Simulation summary

orthorhombic Hf4Zr2FeAs2 (space group Amm2) by HSE06 (remark: doubtful: it includes the strain energy of another functional's geometry) -> E_form -0.5 eV per atom
tetragonal Nb4Ga4BiSb3 (space group I4mm) by GGA-PBEsol -> near-Fermi-level density of states (DOS, window half-width ≈ 0.4 eV) 0.498 states/eV per atom
rhombohedral CdHg2Zn2S5 (space group R3m), at a pressure of 8 GPa by r²SCAN -> atomic volume 21 Å3/atom
TaCoNiAl5 (space group Pmm2) by MACE-MPA-0 (machine-learned potential) -> atomic volume 14 Å3/atom